single gas-phase pair of neutral Li and Ge atoms, sign convention: + for a positive Ge end, state: lowest found by scalar-relativistic r²SCAN → dipole moment μ at an interatomic distance of 0.07 Å -0.84 D, dipole moment μ at an interatomic distance of 0.1 Å -0.65 D, dipole moment μ at an interatomic distance of 0.125 Å -0.49 D, dipole moment μ at an interatomic distance of 0.15 Å -0.44 D, dipole moment μ at an interatomic distance of 0.2 Å -0.56 D, dipole moment μ at an interatomic distance of 0.25 Å -0.76 D